Formula, Symmetry, System, Method, Remark, Result
CdBeSSe, "Pmn21, no. 31", -, r2SCAN, -, volume 20.9 A^3/atom
NaLuPoTe, R-3m, 2 + 2 superlattice, r2SCAN, -, low-frequency dielectric constant 14.7
Na2HOCl, P21/m, -, HSE06, -, calculated band gap 5.65 eV
SnGeSi4, Imm2, at 0.5 GPa, PBEsol, without LO-TO splitting, top zone-centre optical mode 462 cm^-1